Computed values

DFT (LDA) gives a nanosheet of BN (space group P-6m2, hexagonal) (4L) a directional harmonic mean hole mass ⟨1/m_h*⟩⁻¹ of 0.908 mₑ.
DFT-PBE predicts that Cs2PbGeIBr5 (space group I4mm, tetragonal) has a directional harmonic mean hole mass ⟨1/m_h*⟩⁻¹ of 0.086 mₑ.